Co2Al9 in P21/c / r2SCAN / phonon energy at which the cumulative resistivity at 77 K reaches 50% of its total: 21 meV
Mo3Sb7 in Im-3m / r2SCAN / phonon energy at which the cumulative resistivity at 77 K reaches 50% of its total: 10 meV
Cu2GeTe3 in Imm2 / PBEsol + spin-orbit coupling / phonon energy at which the cumulative resistivity at 77 K reaches 50% of its total: 6.5 meV
ScNi4Si in Cmmm / r2SCAN / phonon energy at which the cumulative resistivity at 77 K reaches 50% of its total: 16 meV
Nb3Ga2 in P4/mbm / r2SCAN / phonon energy at which the cumulative resistivity at 77 K reaches 50% of its total: 16 meV
MgCuAl2 in Cmcm / r2SCAN / phonon energy at which the cumulative resistivity at 77 K reaches 50% of its total: 16 meV
Ti5Al2C3 in R-3m / r2SCAN / phonon energy at which the cumulative resistivity at 77 K reaches 50% of its total: 25 meV
NiAs-type AlP / r2SCAN / phonon energy at which the cumulative resistivity at 77 K reaches 50% of its total: 22 meV
Ti3Mn2Ag in P4/mmm / r2SCAN / phonon energy at which the cumulative resistivity at 77 K reaches 50% of its total: 15 meV
Sc2RuAg in P4/mmm / r2SCAN / phonon energy at which the cumulative resistivity at 77 K reaches 50% of its total: 10 meV
SrRh6SiAs3 in P-6m2 / r2SCAN / phonon energy at which the cumulative resistivity at 77 K reaches 50% of its total: 16 meV
1H-CaAlSi in P-6m2 / r2SCAN / phonon energy at which the cumulative resistivity at 77 K reaches 50% of its total: 7.7 meV
ScIr2In in P4/mmm / PBEsol + spin-orbit coupling / phonon energy at which the cumulative resistivity at 77 K reaches 50% of its total: 12 meV
YRhGa in Pnma / r2SCAN / phonon energy at which the cumulative resistivity at 77 K reaches 50% of its total: 10 meV
Y3Mg3PdGe2 in P-62m / r2SCAN / phonon energy at which the cumulative resistivity at 77 K reaches 50% of its total: 15 meV
TmPt2Si in Pnma / r2SCAN / phonon energy at which the cumulative resistivity at 77 K reaches 50% of its total: 8.9 meV
Ba2Zn in I4/mmm / r2SCAN / phonon energy at which the cumulative resistivity at 77 K reaches 50% of its total: 7.8 meV
G-phase Nb6Ni16Ge7 / r2SCAN / phonon energy at which the cumulative resistivity at 77 K reaches 50% of its total: 16 meV
LaAlSi2 in P-3m1 / r2SCAN / phonon energy at which the cumulative resistivity at 77 K reaches 50% of its total: 14 meV
ScPt5Si in P4/mmm / r2SCAN / phonon energy at which the cumulative resistivity at 77 K reaches 50% of its total: 12 meV
ScZrBi in P4/nmm / r2SCAN / phonon energy at which the cumulative resistivity at 77 K reaches 50% of its total: 11 meV
Ag9ZnIn2 in P4/mmm / r2SCAN / phonon energy at which the cumulative resistivity at 77 K reaches 50% of its total: 8.7 meV
HoIrSn in P-62m / r2SCAN / phonon energy at which the cumulative resistivity at 77 K reaches 50% of its total: 9.5 meV
1T-NiTe2 in P-3m1 / PBEsol + spin-orbit coupling / phonon energy at which the cumulative resistivity at 77 K reaches 50% of its total: 11 meV